Calculated properties

[DFT (r2SCAN)] trigonal mercury nickel oxide HgNi3O4 in P-3m1, no. 164, start: r²SCAN: band gap of the r2SCAN run from which G0W0 starts = 0.75 eV
[HSE] monoclinic yttrium palladium fluoride YPdF7 in P21, no. 4: computed least direct gap = 4.05 eV